First-principles data

In2GaAlO6 in P-6m2 by HSE06@PBE => theoretical VBM–CBM gap 3.50 eV
YHf2Zr in P-6m2 by LAK => DOS near E_F (about ±0.2 eV) 0.798 states/eV per atom, average electron speed at the Fermi level 3.123 10⁵ m/s
SnGe3Si2N8 in Pm, +2% biaxial strain in the (001) plane by DFT-PBEsol => conduction-band effective mass 0.29 m_0
ZrTiGe2 in Amm2, -1.5% uniaxial strain along [100] by PET-OMat-S (machine-learned potential) => strain energy E_s 1.475 meV/atom, uniaxial stress (tension positive) -1.708 GPa